{"formula": "(101) Al4Mg5Zn4 surface", "sg": "I4/m", "case": "3.8 Å film", "xc": "PBEsol+D3(BJ)", "electron work function [eV]": 3.76}
{"formula": "alpha-quartz GeO2", "sg": "P3121", "case": "Na substituting for Ge, 1 in 9", "xc": "DFT-r2SCAN", "substitutional energy [eV]": 5.81}
{"formula": "orthorhombic CdP2", "case": "Ti atom occupying a Cd lattice site, 1 in 8", "xc": "DFT (LDA)", "remark": "doubtful: it includes the strain energy of another functional's geometry", "substitutional energy [eV]": 0.66}
{"formula": "GeHfO4", "sg": "I41/amd", "xc": "DFT (LDA)", "CBM effective mass [mₑ]": 0.46}
{"formula": "Ir3Ni4", "sg": "I4/mmm", "case": "neutral N interstitial, 35-atom cell", "xc": "DFT-PBEsol", "maximum displacement of a host atom from its unrelaxed position [Å]": 0.172}
{"formula": "AlMo5PtTi", "sg": "Pmm2", "xc": "DFT-r2SCAN", "remark": "doubtful: the average over energy may be far from the value at the Fermi level itself, and can even change the other way", "DOS within ~0.4 eV of EF [states/eV per atom]": 0.911}
{"formula": "(110) Ag2Au5 surface", "sg": "C2/c", "case": "9.3 Å film", "xc": "HISS", "electron work function [eV]": 4.92}
{"formula": "Al2La3Mg", "sg": "P-3m1", "case": "Zr atom occupying a La lattice site (next to 4 Al and 4 Mg), 1 in 18", "xc": "r²SCAN+SOC", "DOS within ~0.4 eV of EF [states/eV per atom]": 0.655}